- orthorhombic VNiIrPt in Pmmm, no. 47: MACE-MPA-0 (machine-learned potential) compression modulus 270 GPa
- RbCl2F in P4/mmm: PET-MAD-S 1.6 (machine-learned potential) compression modulus 22 GPa
- rhombohedral LiScAlBiO6 in R3, no. 146: DFT-PBEsol compression modulus 135 GPa
- InAl2GaP2Bi2 in Amm2: hybrid DFT (HSE06) compression modulus 58 GPa